Simulation summary

Ge₃Se₄ in C2/m, (100) face, outermost layer Ge, subsurface 2 Se | r2SCAN | E_vac − EF: 4.7 eV
Hf₃Ba₄O₁₀ in I4/mmm, (100) face, outermost layer Hf3Ba4O10, subsurface Hf3Ba4O10, from the bulk band edges | HSE06 | EA: 0.2 eV
ZrSnS3 in Pnma, N on S's site, site 4c at 0.01 0.25 0.89 | r²SCAN+rVV10 with HSE06 band edges | trap level Et − Ev (-/0): 0.02 eV | trap depth Ec − Et (-/0): 1.51 eV
Co₂MnGe₀.₅Ga₀.₅ in Fm3̄m, random solid solution | r2SCAN | enthalpy of formation: -0.3 eV atom⁻¹
Ti₆Sr₂O₁₃ in C2/m, (201̄) face, outermost layer O, subsurface O and Sr | r²SCAN+U | sphere-integrated magnetisation of the outermost titanium atoms: 0.63 μ_B
Co2SeS in P2 | r²SCAN+rVV10 | enthalpy of formation: -0.3 eV atom⁻¹
CuGaSeS in I212121, (101) surface, ending in Cu over S, from the bulk band edges | r2SCAN | ionization energy: 5.2 eV
alpha-trisilicon tetranitride, interstitial silicon (Siᵢ) | r²SCAN with HSE06 band edges (remark: further charges may be stable) | number of unpaired electrons (q = -4): 0.00
baddeleyite (zirconium(IV) oxide), interstitial sodium atom (Naᵢ), in the growth that favours it most | r²SCAN with HSE06 band edges (remark: further charges may be stable) | charge-state +1 formation energy (EF at the VB maximum): -1.85 eV | charge-state 0 formation energy (EF at the VB maximum): 2.84 eV
baylissite (K₂Mg(CO₃)₂·4H₂O), (102̄) face, outermost layer H, subsurface K | r²SCAN+rVV10 | Δz of surface H (positive away from the slab center): -0.26 Å
ordered GeTe₀.₅Se₀.₅ in Pmc2₁, (110) face, outermost layer Ge₂TeSe, subsurface Ge₂TeSe, from the bulk band edges | r²SCAN+rVV10 | EA: 4.1 eV
Ga₂Na₂GeO₆ in C2/m, interstitial hydrogen atom (Hᵢ), in the growth that favours it most | r²SCAN with HSE06 band edges (remark: further charges may be stable) | defect formation enthalpy with the Fermi energy at midgap: 0.50 eV